Q: What does B3LYP-D4/C-PCM give for the third transition state for cleavage of the Sn–O bond in the SnO₂ cluster model Sn(OH)₃-OSn(OH)₃ by HF₂⁻ in aqueous solution (no further explicit waters, etchant at 1 mol/L, a path on which the metal first binds the new group; at this point: H transfer)?
A: The Sn-O bond distance (bond to the leaving group) is 2.006 Å and the magnitude of the unstable-mode frequency is 1259 1/cm.

Q: What does B3LYP-D4/C-PCM give for the Sn(OH)F₂-OSn(OH)₃ cluster model of SnO₂ at the second transition state of tin–oxygen bond scission by HF₂⁻ in aqueous medium (3 further explicit waters, etchant at 1 mol/L, a path on which the metal first binds the new group; at this point: Sn-F forms, Sn-O breaks and H transfer)?
A: The Sn-O bond distance (bond to the leaving group) is 2.107 Å, the magnitude of the unstable-mode frequency is 174 1/cm, the tin–fluorine separation along the forming bond is 2.514 Å and the angle of the bond being formed to the leaving-group bond is 67 degrees.